{"compound": "SrCo6O11", "space_group": "P63/mmc", "system": "at 300 K", "method": "r2SCAN+U", "median heat-carrier MFP [nm]": 59, "median group velocity of heat-carrying phonons [km s⁻¹]": 4.0, "κ-weighted median phonon relaxation time [ps]": 14}